First-principles data

Q: What does PBEsol+DMFT give for V2WS4Te2 (space group P3m1, No. 156)?
A: The largest persistent d-electron local moment in the paramagnet is 0.564 μB, the maximum equal-time d-shell moment is 1.836 μB and the quasiparticle mass enhancement is 1.524.